* ScVSb(100) in Pnma, orthorhombic, slab thickness = 10.7 Å: r2SCAN (remark: doubtful) density of electronic states g(E) within roughly 0.2 eV on either side of the Fermi level 0.724 states/eV per atom, DOS spin polarization near EF 25.42 %, largest single-site spin moment (m_max) 2.947 μ_B
* K2Cu4Nb2TeSe7 in P1, triclinic, pair in the close arrangement: HSEsol theoretical maximum gap around the Fermi energy 2.160 eV, theoretical E_gap (HOMO-LUMO) 2.160 eV